[transition-state theory on PBEsol with r2SCAN+rVV10's prefactor] aluminum adatom on copper (111) (remark: the same calculation in r2SCAN+rVV10 missed its lab check on barriers; only a scale, as the barrier is under 3 kT): site-to-site jump frequency per path along the easiest direction at 25 °C = 4e+11 s⁻¹, site-to-site jump frequency per path along the easiest direction at 100 °C = 5.8e+11 s⁻¹, site-to-site jump frequency per path along the easiest direction at 250 °C = 8.9e+11 s⁻¹, site-to-site jump frequency per path along the easiest direction at 400 °C = 1.1e+12 s⁻¹
[RPBE//rev-vdW-DF2] the reaction Al(CH3CH(CH3)O)Cl2* → AlCl2* + CH3CH(CH3)O* on Al-terminated Al3Ti(110): activation energy from the adsorbed reactant = 0.88 eV, transition-state energy referenced to the vapour-phase reactant = -0.59 eV
[ωB97M-V/SMD//B3LYP-D4] third transition state in the aqueous cleavage of the Si-O bond of Si(OSiH3)2F-OSiH3 (a cluster model of SiO2) by H2O2 (keeping its O-O bond), 3 further explicit waters, etchant at 1 mol/L, associative path; at this point: Si-O breaks: Si-O Wiberg bond order (bond to the leaving group) = 0.18, IAO partial charge of the central Si = 1.95 e, IAO charge q(O) of the leaving atom = -0.87 e
[HSE06 + transition-state theory with a kT/h prefactor] oxygen vacancy near the a-SiO2/a-InGaZnO4 interface (model 2), 3.2 Å into the amorphous InGaZnO4 from interface 1, total charge +1, reaction: H in the O vacancy → the vacancy + H on a nearby anion (remark: one path at one site in one model; an end point may not be fully relaxed; not checked against measurements): lg(k_f/s⁻¹), ZPE-corrected, at 125 °C = -2.8, lg(k_f/s⁻¹), ZPE-corrected, at 400 °C = 3.9, log10 of the ZPE-corrected reverse rate constant in s⁻¹ at 125 °C = 9.2, log10 of the ZPE-corrected reverse rate constant in s⁻¹ at 400 °C = 11.0
[HSE06-D3(BJ)//r2SCAN+rVV10] single-silanol-terminated (101) surface of α-cristobalite SiO2 with a hydroxyl density of 4.9 nm⁻², etch step (*O)3SiF + H2O(g) + H2O(g) → (*O)2SiF(OH) + *OH + H2O(g) (H2O breaking the Si-O back bond, with a second H2O as the proton's relay), 1.63 nm² cell (remark: r2SCAN+rVV10 missed its lab check on barriers): E_a (from the adsorbed state) = 1.46 eV, transition-state energy relative to the separated reactants = 0.34 eV, reverse barrier height measured from the adsorbed product state = 0.38 eV
[ωB97M-V//PBE0-D3(BJ)] gas-phase reaction Si(OtBu)4 + H2S → Si(OtBu)3(SH) + tBuOH (remark: not checked against measurements): 298 K reaction enthalpy = 68.3 kJ/mol, Gibbs free energy of reaction at 298 K and 1 bar = 53 kJ/mol, Gibbs free energy of reaction at 500 K and 1 bar = 40 kJ/mol, Gibbs free energy of reaction at 700 K and 1 bar = 27 kJ/mol
[DFT (r2SCAN)] ordered Hf0.5Zr0.5O2 (Pc, monoclinic), H in an interstitial position adjacent to substitutional Ti on the Hf site (H_i–Ti_Hf), polar orthorhombic phase, Hf and Zr in alternate (001) planes, charge +1, C1 symmetry, atom: the defect's H, with 1 O, 1 Ti and 1 Zr as neighbours: highest local vibrational mode (LVM) frequency with only this atom allowed to move = 3522 cm⁻¹, single-atom vibrational frequency along the axis of intermediate stiffness with all other atoms frozen = 898 cm⁻¹, ν̃_E (softest axis, all other atoms fixed) = 746 cm⁻¹
[ωB97M-V/C-PCM//B3LYP-D4] reaction Si(SiH3)2(OH)-SiH3 + HF2⁻ (Si-Si cleavage, aqueous, Si cluster model), 4 further explicit waters, etchant at 1 mol/L, an alternative to the lowest path found, associative path (remark: this method missed its lab check): Gibbs energy of activation at 25 °C taken as the largest increase from the reactants or any preceding minimum = 79.8 kJ/mol
[DFT (r2SCAN)] a-InGaZnO4 (cooling rate 270 K/ps), O atom (bonded to 2 Ga and 1 Zn; 3.12 Å from the defect) at an O vacancy (charge 0; the missing O was bonded to 2 In, 1 Ga and 1 Zn; nearest metals Zn at 1.8 Å, In at 1.9 Å, In at 2.7 Å, Ga at 3.3 Å and Ga at 3.5 Å) (remark: such values missed their lab check; a learned potential made the glass; includes a lasting rearrangement of the glass): ¹⁷O quadrupole coupling C_Q (eQV_zz/h) = 5.28 MHz, quadrupole asymmetry parameter η = 0.64
[DFT (r2SCAN)] Zn-substituted polar orthorhombic ZrO2 with Zn on 3.12% of cation sites and 1.56% of the O sites vacant to compensate it, (001) film at 0% biaxial strain, one quasi-random Zr31ZnO63 cell (remark: not checked against measurements): mean static dielectric constant at fixed strain = 25.8, ε_⊥ (static, normal to the film plane, fixed strain) = 28.5, mean electronic dielectric constant = 4.98, low-frequency dielectric constant along [100], the long axis, at constant strain = 21.5, static relative permittivity ε_r along the b axis at constant strain = 27.4, clamped static relative permittivity along the polar axis c = 28.5
[B2GP-PLYP-D3(BJ)//ωB97X-D3(BJ)] electron-impact fragmentation of SOF3 gas into the cation SOF2⁺ and the atomic anion F⁻ (remark: not checked against measurements): thermochemical threshold at 0 K = 9.73 eV
[rev-vdW-DF2 on r2SCAN+rVV10 geometries] SiOCN (amorphous, 11 at% H, model formula Si40O40N18C10H14), reaction Si-O + H2O → Si-OH + H-O of one molecule with one Si-O bond, at one 1.65 Å bond picked for a low transition state, with the attacked Si bonded to 2 O and 2 N, and the leaving O to 2 Si at an angle of 134° to the bond (remark: barely checked against measurements; the glass is a bond-switching model; probably about 0.2 eV too low, to judge by coupled cluster on molecules): E(TS) − E(free molecule) − E(empty glass) = 0.36 eV, activation energy E_a from the lowest-energy pre-reaction state at the bond = 0.97 eV